Relaxed structures from a DFT study of these cases:
- a 2-atom Au cluster on Mo(110), with half a layer of O in threefold hollows (2×1)
- a single Au adatom on Mo(110), with half a layer of O in threefold hollows (2×1)
- a 3-atom Au cluster on Mo(110), with half a layer of O in threefold hollows (2×1)
- a 4-atom Au cluster on Mo(110), with half a layer of O in threefold hollows (2×1)
- a 5-atom Au cluster on Mo(110), with half a layer of O in threefold hollows (2×1)
- a 6-atom Au cluster on Mo(110), with half a layer of O in threefold hollows (2×1)

They can include metastable forms and reference structures, such as a clean host or a free molecule. Learned potentials proposed many of the starting structures, and made any amorphous part.

A slab (Au3Mo64O8), relaxed in RPBE with the first 32 atoms held:
75
Lattice="10.8912 0 0 -3.6304 10.2683 0 0 0 26.3" pbc="T T F"
Mo 0.908 1.284 2
Mo 3.63 1.284 2
Mo 6.353 1.284 2
Mo 9.076 1.284 2
Mo 0 3.851 2
Mo 2.723 3.851 2
Mo 5.446 3.851 2
Mo 8.168 3.851 2
Mo -0.908 6.418 2
Mo 1.815 6.418 2
Mo 4.538 6.418 2
Mo 7.261 6.418 2
Mo -1.815 8.985 2
Mo 0.908 8.985 2
Mo 3.63 8.985 2
Mo 6.353 8.985 2
Mo 0 0 4.223
Mo 2.723 0 4.223
Mo 5.446 0 4.223
Mo 8.168 0 4.223
Mo -0.908 2.567 4.223
Mo 1.815 2.567 4.223
Mo 4.538 2.567 4.223
Mo 7.261 2.567 4.223
Mo -1.815 5.134 4.223
Mo 0.908 5.134 4.223
Mo 3.63 5.134 4.223
Mo 6.353 5.134 4.223
Mo -2.723 7.701 4.223
Mo 0 7.701 4.223
Mo 2.723 7.701 4.223
Mo 5.446 7.701 4.223
Mo 9.055 1.302 6.438
Mo 8.148 3.863 6.433
Mo 7.24 6.429 6.429
Mo 6.33 8.996 6.431
Mo 0.909 1.287 6.517
Mo 3.619 1.298 6.506
Mo 6.343 1.294 6.529
Mo -0.003 3.847 6.509
Mo 2.702 3.866 6.502
Mo 5.438 3.869 6.51
Mo -0.907 6.416 6.507
Mo 1.799 6.432 6.526
Mo 4.519 6.431 6.534
Mo -1.815 8.978 6.502
Mo 0.894 9 6.516
Mo 3.612 8.998 6.533
Mo 8.044 7.796 8.644
Mo 10.765 0.086 8.656
Mo 7.275 2.536 8.733
Mo 4.423 2.688 8.748
Mo 9.878 2.674 8.667
Mo 6.377 5.105 8.727
Mo 8.967 5.224 8.655
Mo 5.468 7.667 8.729
Mo 4.556 10.239 8.727
Mo 5.352 0.055 8.809
Mo 1.81 2.553 8.811
Mo 0.897 5.119 8.822
Mo 3.552 5.171 8.793
Mo -0.033 7.697 8.817
Mo 2.618 7.799 8.831
Mo -0.942 10.257 8.804
O 1.189 0.898 9.914
O 6.887 0.948 9.937
O 0.351 3.451 9.944
O 5.934 3.509 9.928
O -0.598 6.018 9.925
O 5.049 6.056 9.931
O -1.52 8.59 9.923
O 4.187 8.651 9.95
Au 3.994 1.099 11.036
Au 2.276 6.101 11.077
Au 1.327 8.737 11.19

A slab (Au3Mo64O8), relaxed in PBEsol with the first 32 atoms held:
75
Lattice="10.8912 0 0 -3.6304 10.2683 0 0 0 26.3" pbc="T T F"
Mo 0.908 1.284 2
Mo 3.63 1.284 2
Mo 6.353 1.284 2
Mo 9.076 1.284 2
Mo 0 3.851 2
Mo 2.723 3.851 2
Mo 5.446 3.851 2
Mo 8.168 3.851 2
Mo -0.908 6.418 2
Mo 1.815 6.418 2
Mo 4.538 6.418 2
Mo 7.261 6.418 2
Mo -1.815 8.985 2
Mo 0.908 8.985 2
Mo 3.63 8.985 2
Mo 6.353 8.985 2
Mo 0 0 4.223
Mo 2.723 0 4.223
Mo 5.446 0 4.223
Mo 8.168 0 4.223
Mo -0.908 2.567 4.223
Mo 1.815 2.567 4.223
Mo 4.538 2.567 4.223
Mo 7.261 2.567 4.223
Mo -1.815 5.134 4.223
Mo 0.908 5.134 4.223
Mo 3.63 5.134 4.223
Mo 6.353 5.134 4.223
Mo -2.723 7.701 4.223
Mo 0 7.701 4.223
Mo 2.723 7.701 4.223
Mo 5.446 7.701 4.223
Mo 3.62 1.3 6.444
Mo 9.058 1.302 6.384
Mo -0.007 3.845 6.443
Mo 2.699 3.865 6.433
Mo 5.437 3.878 6.442
Mo 8.149 3.866 6.382
Mo -0.912 6.415 6.443
Mo 7.239 6.428 6.376
Mo -1.819 8.977 6.437
Mo 0.889 8.999 6.443
Mo 6.332 8.997 6.381
Mo 0.905 1.287 6.455
Mo 6.343 1.302 6.456
Mo 1.802 6.431 6.459
Mo 4.519 6.435 6.466
Mo 3.616 9.005 6.454
Mo 8.966 5.221 8.548
Mo 8.046 7.789 8.54
Mo 10.77 0.086 8.552
Mo 7.274 2.544 8.616
Mo 4.431 2.72 8.626
Mo 9.885 2.67 8.56
Mo 6.368 5.111 8.614
Mo 5.464 7.669 8.617
Mo 4.554 10.244 8.609
Mo 5.372 0.07 8.655
Mo 1.816 2.544 8.691
Mo 0.88 5.099 8.685
Mo 3.557 5.168 8.669
Mo -0.041 7.684 8.686
Mo 2.632 7.834 8.667
Mo -0.957 10.239 8.668
O 1.216 0.894 9.767
O 6.875 0.945 9.776
O 0.37 3.445 9.791
O 5.937 3.51 9.779
O -0.584 6.008 9.773
O 5.023 6.05 9.779
O -1.504 8.582 9.772
O 4.176 8.651 9.79
Au 4.001 1.083 10.781
Au 2.227 6.204 10.806
Au 1.307 8.778 10.925

A slab (Au3Mo64O8), relaxed in RPBE with the first 32 atoms held:
75
Lattice="10.8912 0 0 -3.6304 10.2683 0 0 0 26.3" pbc="T T F"
Mo 0.908 1.284 2
Mo 3.63 1.284 2
Mo 6.353 1.284 2
Mo 9.076 1.284 2
Mo 0 3.851 2
Mo 2.723 3.851 2
Mo 5.446 3.851 2
Mo 8.168 3.851 2
Mo -0.908 6.418 2
Mo 1.815 6.418 2
Mo 4.538 6.418 2
Mo 7.261 6.418 2
Mo -1.815 8.985 2
Mo 0.908 8.985 2
Mo 3.63 8.985 2
Mo 6.353 8.985 2
Mo 0 0 4.223
Mo 2.723 0 4.223
Mo 5.446 0 4.223
Mo 8.168 0 4.223
Mo -0.908 2.567 4.223
Mo 1.815 2.567 4.223
Mo 4.538 2.567 4.223
Mo 7.261 2.567 4.223
Mo -1.815 5.134 4.223
Mo 0.908 5.134 4.223
Mo 3.63 5.134 4.223
Mo 6.353 5.134 4.223
Mo -2.723 7.701 4.223
Mo 0 7.701 4.223
Mo 2.723 7.701 4.223
Mo 5.446 7.701 4.223
Mo 3.605 1.292 6.437
Mo 1.795 6.432 6.45
Mo 0.89 9.001 6.439
Mo 0.89 1.296 6.54
Mo 6.351 1.277 6.502
Mo 9.058 1.301 6.523
Mo -0.014 3.866 6.537
Mo 2.703 3.872 6.453
Mo 5.446 3.855 6.523
Mo 8.153 3.863 6.499
Mo -0.897 6.438 6.499
Mo 4.54 6.418 6.531
Mo 7.244 6.427 6.489
Mo -1.832 8.995 6.525
Mo 3.621 8.983 6.507
Mo 6.329 9.006 6.497
Mo 5.329 0.089 8.654
Mo 1.827 2.544 8.742
Mo 4.402 2.644 8.656
Mo 3.528 5.232 8.696
Mo 8.974 5.229 8.736
Mo 0.006 7.673 8.742
Mo 2.618 7.803 8.674
Mo 8.058 7.787 8.715
Mo -0.899 10.24 8.74
Mo 10.793 0.069 8.802
Mo 7.212 2.548 8.795
Mo 9.879 2.664 8.8
Mo 0.924 5.12 8.75
Mo 6.374 5.119 8.824
Mo 5.445 7.683 8.792
Mo 4.525 10.252 8.829
O 1.407 0.931 9.94
O 6.657 0.89 9.926
O 0.523 3.524 9.944
O 5.712 3.466 9.91
O -0.442 6.085 9.933
O 4.925 6.059 9.941
O -1.403 8.618 9.911
O 3.991 8.578 9.941
Au 8.473 3.761 11.025
Au 9.504 1.003 11.07
Au 8.975 2.417 13.302

A slab (Au3Mo64O8), relaxed in PBEsol with the first 32 atoms held:
75
Lattice="10.8912 0 0 -3.6304 10.2683 0 0 0 26.3" pbc="T T F"
Mo 0.908 1.284 2
Mo 3.63 1.284 2
Mo 6.353 1.284 2
Mo 9.076 1.284 2
Mo 0 3.851 2
Mo 2.723 3.851 2
Mo 5.446 3.851 2
Mo 8.168 3.851 2
Mo -0.908 6.418 2
Mo 1.815 6.418 2
Mo 4.538 6.418 2
Mo 7.261 6.418 2
Mo -1.815 8.985 2
Mo 0.908 8.985 2
Mo 3.63 8.985 2
Mo 6.353 8.985 2
Mo 0 0 4.223
Mo 2.723 0 4.223
Mo 5.446 0 4.223
Mo 8.168 0 4.223
Mo -0.908 2.567 4.223
Mo 1.815 2.567 4.223
Mo 4.538 2.567 4.223
Mo 7.261 2.567 4.223
Mo -1.815 5.134 4.223
Mo 0.908 5.134 4.223
Mo 3.63 5.134 4.223
Mo 6.353 5.134 4.223
Mo -2.723 7.701 4.223
Mo 0 7.701 4.223
Mo 2.723 7.701 4.223
Mo 5.446 7.701 4.223
Mo 3.605 1.292 6.384
Mo 6.346 1.278 6.436
Mo 2.704 3.872 6.398
Mo 8.151 3.866 6.433
Mo -0.898 6.445 6.43
Mo 1.798 6.433 6.395
Mo 7.243 6.429 6.425
Mo 0.89 9.002 6.386
Mo 3.616 8.982 6.441
Mo 6.33 9.004 6.432
Mo 0.888 1.299 6.469
Mo 9.058 1.3 6.452
Mo -0.015 3.872 6.461
Mo 5.442 3.858 6.46
Mo 4.537 6.418 6.463
Mo -1.834 8.998 6.458
Mo 5.332 0.089 8.547
Mo 1.821 2.544 8.626
Mo 4.407 2.643 8.553
Mo 9.891 2.684 8.648
Mo 0.92 5.121 8.629
Mo 3.538 5.23 8.584
Mo 8.986 5.254 8.605
Mo 0.005 7.678 8.623
Mo 2.625 7.802 8.562
Mo 8.065 7.795 8.601
Mo -0.904 10.243 8.625
Mo 10.8 0.07 8.669
Mo 7.2 2.538 8.656
Mo 6.38 5.116 8.702
Mo 5.447 7.677 8.665
Mo 4.516 10.242 8.69
O 1.389 0.924 9.783
O 6.679 0.887 9.77
O 0.509 3.518 9.783
O 5.738 3.464 9.758
O -0.439 6.083 9.778
O 4.935 6.052 9.783
O -1.395 8.619 9.758
O 4.012 8.577 9.782
Au 9.48 1.06 10.821
Au 8.47 3.753 10.777
Au 8.95 2.436 12.988

A slab (Au4Mo64O8), relaxed in r2SCAN+rVV10 with the first 32 atoms held:
76
Lattice="10.8912 0 0 -3.6304 10.2683 0 0 0 26.3" pbc="T T F"
Mo 0.908 1.284 2
Mo 3.63 1.284 2
Mo 6.353 1.284 2
Mo 9.076 1.284 2
Mo 0 3.851 2
Mo 2.723 3.851 2
Mo 5.446 3.851 2
Mo 8.168 3.851 2
Mo -0.908 6.418 2
Mo 1.815 6.418 2
Mo 4.538 6.418 2
Mo 7.261 6.418 2
Mo -1.815 8.985 2
Mo 0.908 8.985 2
Mo 3.63 8.985 2
Mo 6.353 8.985 2
Mo 0 0 4.223
Mo 2.723 0 4.223
Mo 5.446 0 4.223
Mo 8.168 0 4.223
Mo -0.908 2.567 4.223
Mo 1.815 2.567 4.223
Mo 4.538 2.567 4.223
Mo 7.261 2.567 4.223
Mo -1.815 5.134 4.223
Mo 0.908 5.134 4.223
Mo 3.63 5.134 4.223
Mo 6.353 5.134 4.223
Mo -2.723 7.701 4.223
Mo 0 7.701 4.223
Mo 2.723 7.701 4.223
Mo 5.446 7.701 4.223
Mo 9.058 1.299 6.398
Mo 8.155 3.87 6.393
Mo 7.24 6.434 6.404
Mo 6.328 9 6.398
Mo 0.91 1.273 6.465
Mo 3.611 1.301 6.455
Mo 6.348 1.304 6.476
Mo 0.001 3.855 6.476
Mo 2.719 3.867 6.47
Mo 5.431 3.865 6.492
Mo -0.915 6.413 6.461
Mo 1.797 6.429 6.458
Mo 4.532 6.444 6.47
Mo -1.814 8.987 6.47
Mo 0.9 8.996 6.48
Mo 3.616 8.997 6.501
Mo 10.739 0.079 8.58
Mo 7.311 2.566 8.632
Mo 9.874 2.653 8.592
Mo 8.97 5.229 8.594
Mo 8.043 7.773 8.585
Mo 5.339 0.158 8.665
Mo 1.783 2.533 8.714
Mo 4.472 2.574 8.708
Mo 0.905 5.102 8.73
Mo 6.377 5.115 8.663
Mo 3.494 5.269 8.686
Mo -0.024 7.651 8.721
Mo 2.632 7.703 8.74
Mo 5.454 7.671 8.666
Mo -0.932 10.249 8.716
Mo 4.581 10.228 8.686
O 0.321 3.458 9.819
O 5.978 3.508 9.815
O -0.553 6.01 9.835
O 5.025 6.078 9.827
O -1.51 8.575 9.8
O 4.086 8.622 9.834
O 1.197 0.85 9.867
O 6.977 1.015 9.901
Au 1.24 8.831 10.842
Au 3.18 3.568 10.868
Au 5.252 1.255 11.348
Au 2.789 0.862 11.528

A slab (Au4Mo64O8), relaxed in r2SCAN+rVV10 with the first 32 atoms held:
76
Lattice="10.8912 0 0 -3.6304 10.2683 0 0 0 26.3" pbc="T T F"
Mo 0.908 1.284 2
Mo 3.63 1.284 2
Mo 6.353 1.284 2
Mo 9.076 1.284 2
Mo 0 3.851 2
Mo 2.723 3.851 2
Mo 5.446 3.851 2
Mo 8.168 3.851 2
Mo -0.908 6.418 2
Mo 1.815 6.418 2
Mo 4.538 6.418 2
Mo 7.261 6.418 2
Mo -1.815 8.985 2
Mo 0.908 8.985 2
Mo 3.63 8.985 2
Mo 6.353 8.985 2
Mo 0 0 4.223
Mo 2.723 0 4.223
Mo 5.446 0 4.223
Mo 8.168 0 4.223
Mo -0.908 2.567 4.223
Mo 1.815 2.567 4.223
Mo 4.538 2.567 4.223
Mo 7.261 2.567 4.223
Mo -1.815 5.134 4.223
Mo 0.908 5.134 4.223
Mo 3.63 5.134 4.223
Mo 6.353 5.134 4.223
Mo -2.723 7.701 4.223
Mo 0 7.701 4.223
Mo 2.723 7.701 4.223
Mo 5.446 7.701 4.223
Mo 9.064 1.304 6.393
Mo 8.145 3.867 6.402
Mo 7.235 6.432 6.398
Mo 6.335 9 6.396
Mo 0.908 1.289 6.476
Mo 3.626 1.3 6.471
Mo 6.338 1.298 6.49
Mo -0.008 3.847 6.462
Mo 2.704 3.863 6.458
Mo 5.437 3.876 6.473
Mo -0.906 6.421 6.471
Mo 1.808 6.429 6.48
Mo 4.523 6.429 6.501
Mo -1.814 8.974 6.465
Mo 0.887 9.003 6.453
Mo 3.626 9.006 6.475
Mo 8.221 0 8.629
Mo 10.784 0.084 8.592
Mo 9.874 2.665 8.594
Mo 8.948 5.202 8.585
Mo 8.015 7.784 8.578
Mo 5.382 0.004 8.706
Mo 1.812 2.535 8.73
Mo 7.282 2.548 8.662
Mo 4.397 2.699 8.692
Mo 0.885 5.082 8.722
Mo 3.535 5.138 8.745
Mo 6.359 5.103 8.668
Mo -0.023 7.682 8.716
Mo 5.487 7.66 8.685
Mo 2.617 7.864 8.662
Mo -0.939 10.236 8.716
O 1.229 0.891 9.82
O 6.892 0.939 9.815
O 0.354 3.444 9.835
O 5.928 3.51 9.828
O -0.61 6.004 9.797
O 4.989 6.056 9.835
O -1.522 8.551 9.865
O 4.249 8.717 9.895
Au 2.122 6.298 10.843
Au 4.1 0.966 10.877
Au 2.514 8.996 11.346
Au 0.068 8.502 11.541

A slab (Au4Mo64O8), relaxed in r2SCAN+rVV10 with the first 32 atoms held:
76
Lattice="10.8912 0 0 -3.6304 10.2683 0 0 0 26.3" pbc="T T F"
Mo 0.908 1.284 2
Mo 3.63 1.284 2
Mo 6.353 1.284 2
Mo 9.076 1.284 2
Mo 0 3.851 2
Mo 2.723 3.851 2
Mo 5.446 3.851 2
Mo 8.168 3.851 2
Mo -0.908 6.418 2
Mo 1.815 6.418 2
Mo 4.538 6.418 2
Mo 7.261 6.418 2
Mo -1.815 8.985 2
Mo 0.908 8.985 2
Mo 3.63 8.985 2
Mo 6.353 8.985 2
Mo 0 0 4.223
Mo 2.723 0 4.223
Mo 5.446 0 4.223
Mo 8.168 0 4.223
Mo -0.908 2.567 4.223
Mo 1.815 2.567 4.223
Mo 4.538 2.567 4.223
Mo 7.261 2.567 4.223
Mo -1.815 5.134 4.223
Mo 0.908 5.134 4.223
Mo 3.63 5.134 4.223
Mo 6.353 5.134 4.223
Mo -2.723 7.701 4.223
Mo 0 7.701 4.223
Mo 2.723 7.701 4.223
Mo 5.446 7.701 4.223
Mo 9.057 1.301 6.405
Mo 8.151 3.86 6.404
Mo 7.247 6.433 6.398
Mo 6.333 8.999 6.399
Mo 0.905 1.289 6.478
Mo 3.616 1.302 6.457
Mo 6.338 1.304 6.487
Mo -0.006 3.844 6.469
Mo 2.702 3.866 6.458
Mo 5.448 3.881 6.458
Mo -0.917 6.412 6.462
Mo 1.804 6.432 6.479
Mo 4.527 6.433 6.485
Mo -1.817 8.977 6.46
Mo 0.891 8.999 6.464
Mo 3.619 9.003 6.483
Mo 10.765 0.071 8.59
Mo 9.883 2.66 8.612
Mo 8.972 5.22 8.588
Mo 8.051 7.787 8.582
Mo 5.359 0.066 8.688
Mo 1.831 2.541 8.743
Mo 7.285 2.538 8.673
Mo 4.427 2.702 8.653
Mo 0.902 5.099 8.735
Mo 6.379 5.102 8.656
Mo 3.553 5.167 8.711
Mo -0.022 7.685 8.731
Mo 5.465 7.666 8.659
Mo 2.609 7.814 8.731
Mo -0.945 10.24 8.707
Mo 4.558 10.237 8.66
O 1.193 0.889 9.804
O 6.839 0.933 9.819
O 0.359 3.449 9.841
O 5.923 3.504 9.824
O -0.58 6.013 9.816
O 5.03 6.053 9.82
O -1.496 8.598 9.813
O 4.157 8.646 9.838
Au 3.955 1.17 10.837
Au 2.262 6.146 10.892
Au 1.297 8.752 10.978
Au 0.716 10.173 13.108

A slab (Au4Mo64O8), relaxed in RPBE with the first 32 atoms held:
76
Lattice="10.8912 0 0 -3.6304 10.2683 0 0 0 26.3" pbc="T T F"
Mo 0.908 1.284 2
Mo 3.63 1.284 2
Mo 6.353 1.284 2
Mo 9.076 1.284 2
Mo 0 3.851 2
Mo 2.723 3.851 2
Mo 5.446 3.851 2
Mo 8.168 3.851 2
Mo -0.908 6.418 2
Mo 1.815 6.418 2
Mo 4.538 6.418 2
Mo 7.261 6.418 2
Mo -1.815 8.985 2
Mo 0.908 8.985 2
Mo 3.63 8.985 2
Mo 6.353 8.985 2
Mo 0 0 4.223
Mo 2.723 0 4.223
Mo 5.446 0 4.223
Mo 8.168 0 4.223
Mo -0.908 2.567 4.223
Mo 1.815 2.567 4.223
Mo 4.538 2.567 4.223
Mo 7.261 2.567 4.223
Mo -1.815 5.134 4.223
Mo 0.908 5.134 4.223
Mo 3.63 5.134 4.223
Mo 6.353 5.134 4.223
Mo -2.723 7.701 4.223
Mo 0 7.701 4.223
Mo 2.723 7.701 4.223
Mo 5.446 7.701 4.223
Mo 9.053 1.298 6.431
Mo 8.147 3.869 6.439
Mo 7.24 6.428 6.436
Mo 6.336 9 6.431
Mo 0.909 1.275 6.502
Mo 3.616 1.297 6.519
Mo 6.338 1.297 6.534
Mo 0.001 3.856 6.52
Mo 2.707 3.866 6.504
Mo 5.43 3.866 6.533
Mo -0.911 6.414 6.511
Mo 1.794 6.435 6.506
Mo 4.537 6.443 6.502
Mo -1.82 8.98 6.503
Mo 0.893 9.002 6.53
Mo 3.618 8.997 6.529
Mo 10.771 0.095 8.644
Mo 7.273 2.54 8.729
Mo 9.854 2.649 8.654
Mo 6.369 5.111 8.741
Mo 3.519 5.25 8.743
Mo 8.969 5.238 8.674
Mo 5.463 7.671 8.723
Mo 8.06 7.795 8.655
Mo 4.553 10.24 8.726
Mo 5.33 0.095 8.845
Mo 1.772 2.553 8.799
Mo 4.445 2.64 8.792
Mo 0.907 5.12 8.821
Mo -0.016 7.682 8.825
Mo 2.64 7.748 8.79
Mo -0.934 10.265 8.829
O 1.207 0.899 9.925
O 0.271 3.463 9.912
O 5.957 3.513 9.933
O -0.562 6.019 9.949
O 5.022 6.078 9.932
O -1.51 8.585 9.931
O 4.146 8.629 9.928
O 6.902 0.956 9.95
Au 3.058 3.728 11.022
Au 1.376 8.652 11.075
Au 4.033 1.035 11.166
Au 3.447 2.466 13.373

A slab (Au4Mo64O8), relaxed in PBEsol with the first 32 atoms held:
76
Lattice="10.8912 0 0 -3.6304 10.2683 0 0 0 26.3" pbc="T T F"
Mo 0.908 1.284 2
Mo 3.63 1.284 2
Mo 6.353 1.284 2
Mo 9.076 1.284 2
Mo 0 3.851 2
Mo 2.723 3.851 2
Mo 5.446 3.851 2
Mo 8.168 3.851 2
Mo -0.908 6.418 2
Mo 1.815 6.418 2
Mo 4.538 6.418 2
Mo 7.261 6.418 2
Mo -1.815 8.985 2
Mo 0.908 8.985 2
Mo 3.63 8.985 2
Mo 6.353 8.985 2
Mo 0 0 4.223
Mo 2.723 0 4.223
Mo 5.446 0 4.223
Mo 8.168 0 4.223
Mo -0.908 2.567 4.223
Mo 1.815 2.567 4.223
Mo 4.538 2.567 4.223
Mo 7.261 2.567 4.223
Mo -1.815 5.134 4.223
Mo 0.908 5.134 4.223
Mo 3.63 5.134 4.223
Mo 6.353 5.134 4.223
Mo -2.723 7.701 4.223
Mo 0 7.701 4.223
Mo 2.723 7.701 4.223
Mo 5.446 7.701 4.223
Mo 0.909 1.273 6.444
Mo 3.608 1.3 6.438
Mo 6.346 1.306 6.449
Mo 9.055 1.298 6.378
Mo 8.155 3.873 6.371
Mo -0.917 6.412 6.437
Mo 1.793 6.43 6.439
Mo 4.525 6.444 6.446
Mo 7.236 6.434 6.381
Mo -1.817 8.988 6.447
Mo 6.323 9 6.378
Mo 0.001 3.855 6.454
Mo 2.719 3.867 6.455
Mo 5.427 3.866 6.466
Mo 0.897 8.997 6.464
Mo 3.609 8.997 6.479
Mo 10.737 0.083 8.539
Mo 9.877 2.661 8.548
Mo 8.037 7.776 8.54
Mo 5.353 0.174 8.623
Mo 7.304 2.579 8.58
Mo 6.366 5.128 8.613
Mo 8.973 5.236 8.551
Mo 5.433 7.68 8.619
Mo 4.57 10.236 8.643
Mo 1.77 2.53 8.679
Mo 4.485 2.586 8.668
Mo 0.896 5.102 8.687
Mo 3.501 5.281 8.653
Mo -0.046 7.646 8.675
Mo 2.626 7.715 8.7
Mo -0.942 10.246 8.68
O 1.193 0.841 9.83
O 0.328 3.456 9.778
O 5.996 3.522 9.767
O -0.546 6.003 9.792
O 5.032 6.083 9.784
O -1.517 8.562 9.756
O 4.083 8.626 9.79
O 7.004 1.038 9.865
Au 3.195 3.556 10.806
Au 1.2 8.87 10.764
Au 5.254 1.271 11.254
Au 2.799 0.864 11.426

A slab (Au4Mo64O8), relaxed in RPBE with the first 32 atoms held:
76
Lattice="10.8912 0 0 -3.6304 10.2683 0 0 0 26.3" pbc="T T F"
Mo 0.908 1.284 2
Mo 3.63 1.284 2
Mo 6.353 1.284 2
Mo 9.076 1.284 2
Mo 0 3.851 2
Mo 2.723 3.851 2
Mo 5.446 3.851 2
Mo 8.168 3.851 2
Mo -0.908 6.418 2
Mo 1.815 6.418 2
Mo 4.538 6.418 2
Mo 7.261 6.418 2
Mo -1.815 8.985 2
Mo 0.908 8.985 2
Mo 3.63 8.985 2
Mo 6.353 8.985 2
Mo 0 0 4.223
Mo 2.723 0 4.223
Mo 5.446 0 4.223
Mo 8.168 0 4.223
Mo -0.908 2.567 4.223
Mo 1.815 2.567 4.223
Mo 4.538 2.567 4.223
Mo 7.261 2.567 4.223
Mo -1.815 5.134 4.223
Mo 0.908 5.134 4.223
Mo 3.63 5.134 4.223
Mo 6.353 5.134 4.223
Mo -2.723 7.701 4.223
Mo 0 7.701 4.223
Mo 2.723 7.701 4.223
Mo 5.446 7.701 4.223
Mo 9.053 1.302 6.439
Mo 8.148 3.859 6.435
Mo 7.244 6.433 6.431
Mo 6.33 8.999 6.431
Mo 0.908 1.29 6.519
Mo 3.616 1.3 6.505
Mo 6.337 1.298 6.533
Mo -0.004 3.847 6.512
Mo 2.701 3.867 6.506
Mo 5.444 3.875 6.502
Mo -0.913 6.415 6.504
Mo 1.8 6.434 6.531
Mo 4.525 6.43 6.528
Mo -1.815 8.977 6.502
Mo 0.893 8.999 6.518
Mo 3.614 8.996 6.534
Mo 8.049 7.799 8.645
Mo 10.762 0.08 8.653
Mo 7.278 2.544 8.74
Mo 4.427 2.687 8.744
Mo 9.878 2.673 8.675
Mo 6.373 5.105 8.721
Mo 8.969 5.229 8.653
Mo 5.46 7.673 8.726
Mo 4.551 10.241 8.729
Mo 5.352 0.072 8.792
Mo 1.817 2.554 8.824
Mo 0.896 5.117 8.828
Mo 3.55 5.18 8.791
Mo -0.027 7.698 8.828
Mo 2.609 7.801 8.846
Mo -0.95 10.255 8.799
O 1.175 0.894 9.912
O 6.862 0.945 9.931
O 5.933 3.511 9.931
O -0.601 6.017 9.93
O 5.053 6.062 9.927
O -1.515 8.601 9.925
O 0.347 3.452 9.951
O 4.178 8.657 9.952
Au 3.954 1.174 11.019
Au 2.28 6.089 11.076
Au 1.306 8.743 11.168
Au 0.738 10.187 13.369

A slab (Au4Mo64O8), relaxed in PBEsol with the first 32 atoms held:
76
Lattice="10.8912 0 0 -3.6304 10.2683 0 0 0 26.3" pbc="T T F"
Mo 0.908 1.284 2
Mo 3.63 1.284 2
Mo 6.353 1.284 2
Mo 9.076 1.284 2
Mo 0 3.851 2
Mo 2.723 3.851 2
Mo 5.446 3.851 2
Mo 8.168 3.851 2
Mo -0.908 6.418 2
Mo 1.815 6.418 2
Mo 4.538 6.418 2
Mo 7.261 6.418 2
Mo -1.815 8.985 2
Mo 0.908 8.985 2
Mo 3.63 8.985 2
Mo 6.353 8.985 2
Mo 0 0 4.223
Mo 2.723 0 4.223
Mo 5.446 0 4.223
Mo 8.168 0 4.223
Mo -0.908 2.567 4.223
Mo 1.815 2.567 4.223
Mo 4.538 2.567 4.223
Mo 7.261 2.567 4.223
Mo -1.815 5.134 4.223
Mo 0.908 5.134 4.223
Mo 3.63 5.134 4.223
Mo 6.353 5.134 4.223
Mo -2.723 7.701 4.223
Mo 0 7.701 4.223
Mo 2.723 7.701 4.223
Mo 5.446 7.701 4.223
Mo 3.616 1.302 6.441
Mo 9.056 1.303 6.385
Mo -0.007 3.844 6.445
Mo 2.699 3.866 6.437
Mo 5.444 3.882 6.434
Mo 8.149 3.861 6.383
Mo -0.918 6.414 6.44
Mo 7.243 6.433 6.378
Mo -1.818 8.977 6.437
Mo 0.889 8.999 6.445
Mo 6.332 9 6.38
Mo 0.905 1.29 6.457
Mo 6.336 1.306 6.459
Mo 1.802 6.433 6.462
Mo 4.522 6.434 6.461
Mo 3.617 9.005 6.456
Mo 8.968 5.227 8.545
Mo 8.052 7.794 8.541
Mo 5.367 0.084 8.642
Mo 10.767 0.08 8.551
Mo 7.274 2.548 8.624
Mo 4.434 2.714 8.621
Mo 9.885 2.668 8.566
Mo 6.364 5.109 8.608
Mo 5.454 7.673 8.614
Mo 4.546 10.246 8.611
Mo 1.821 2.544 8.7
Mo 0.881 5.099 8.689
Mo 3.554 5.175 8.665
Mo -0.036 7.685 8.692
Mo 2.62 7.833 8.687
Mo -0.96 10.24 8.665
O 1.204 0.89 9.763
O 6.85 0.941 9.772
O 0.365 3.445 9.796
O 5.935 3.509 9.781
O -0.583 6.009 9.775
O 5.029 6.055 9.773
O -1.495 8.594 9.773
O 4.167 8.655 9.793
Au 3.966 1.155 10.774
Au 2.24 6.179 10.808
Au 1.293 8.771 10.914
Au 0.704 10.171 13.048
